Calculated properties

Experimentally, GaSb (F-43m) has a bulk modulus of 56.4 GPa. At the DFT-PBE level, zinc blende GaSb shows a bulk modulus B0 of 46 GPa.
According to MACE-MPA-0 (machine-learned potential), ordered NbAs0.5P1.5 [Cm, no. 8] (under uniaxial strain of -1.5% in the [001] direction) has a volume per atom of 16.4 Å³/atom.
According to r2SCAN+D3(BJ), F2LuSe2Y [R-3m, no. 166] ((0001) in-plane biaxial strain of +1.6%, no out-of-plane cell relaxation) has a directionally averaged hole effective mass (harmonic mean) of 0.447 mₑ.
According to rev-vdW-DF2, Ge5Sn [Imm2, no. 44] (+2.4% biaxial strain parallel to (100)) has a computed electronic band gap of 0.00 eV.
According to DFT-PBEsol, LuO3Y [P3m1, no. 156] has an elastic constant C13 of 106.1 GPa, an elastic constant C33 of 192.1 GPa, an elastic constant C44 of 91.63 GPa, a VRH Poisson's ratio of 0.358, a vL (polycrystal) of 5.269 km s⁻¹ and a polycrystalline transverse sound velocity of 2.479 km s⁻¹.
At the PET-OMAD-S (machine-learned potential) level, tetragonal HfO2 (+1.5% shear deformation between [100] and [001]) shows an E_strain of 0.209 meV atom⁻¹ and a shear component of the stress tensor of 0.408 GPa.
According to DFT-PBEsol, GeIn2O7Si [Cm, no. 8] has a computed electronic band gap of 2.46 eV.
According to MS2, an atomically thin sheet of ordered W0.5Mo0.5S2 has a computed electronic band gap of 1.84 eV.
According to DFT-r2SCAN, L21 AlMn2V (remark: doubtful; without LO-TO splitting) has a highest phonon wavenumber at q = 0 (without LO–TO splitting) of 329 1/cm.
According to DFT-PBE, AlMo2Re2Zn [Cm, no. 8] (+1.2% biaxial strain parallel to (100)) has a volume per atom of 15.2 Å³/atom.
According to revTPSS, CrTiCN [R3m] (remark: not the ground state) has a net spin moment of 0.54 μB/atom.
According to DFT-PBEsol, SrYCo4C4 [F222] has a largest C–ligand distance in the first coordination shell of 1.974 angstrom.
At the DFT-PBE level, delafossite CoO2Pd (under uniaxial strain of -1.5% in the [1-100] direction) shows a mean magnitude of the group velocity on the Fermi surface of 4.520 10⁵ m/s, an E_strain of 1.841 meV atom⁻¹ and a longitudinal stress in uniaxial tension (+) or compression (−) of -3.728 GPa.
At the DFT-PBEsol level, As2Mg2Sr [P-3m1, no. 164] shows a formation energy from the elements of -0.96 eV atom⁻¹.
At the DFT (LDA) level, ordered Ga0.5In0.5Sb [P3m1, no. 156] shows a volume per atom of 30.7 Å³/atom.
At the SevenNet-0 (machine-learned potential) level, Li3P [Fm-3m, no. 225] shows a vL (polycrystal) of 6.332 km s⁻¹, a polycrystalline transverse sound velocity of 3.685 km s⁻¹ and a Debye characteristic temperature from elastic data of 515.1 K.
At the SevenNet-l3i5 (machine-learned potential) level, Mg2Cu2S3Se [P3m1] shows a softest optical mode frequency at q = 0 (negative if unstable) of 41.41 1/cm.
According to DFT-PBE, HORb [Cmcm, no. 63] (-1% biaxial strain parallel to (001)) has a computed smallest valence-to-conduction band gap at the same k-point of 2.986 eV.
According to DFT-PBEsol, Ge2MgO4Zn [P3m1, no. 156] has a conduction-band effective mass of 0.96 mₑ.
As measured, Mg (P63/mmc) has a bulk modulus of 34.6 GPa (single crystal, from single-crystal elastic constants). According to PBE+SOC, fcc Mg has a bulk modulus B0 of 36 GPa.
At the DFT-PBEsol level, InLiO2 [R-3m, no. 166] (under uniaxial strain of +1.5% in the [0001] direction) (remark: without LO-TO splitting) shows a highest phonon wavenumber at q = 0 (without LO–TO splitting) of 482 1/cm.
According to DFT-PBE, CaF4Mg [P4/mmm, no. 123] (-2% biaxial strain parallel to (100)) has an E_strain of 5.351 meV atom⁻¹ and a mean in-plane stress (negative in compression) of -3.243 GPa.
According to DFT-PBE, BeMgS4 [P21/c, no. 14] has a formation energy from the elements of -0.65 eV atom⁻¹.
According to SCAN, Ga2NP [R3m] has a D(E) averaged from about 0.2 eV below to about 0.2 eV above EF of 0.063 states/eV per atom.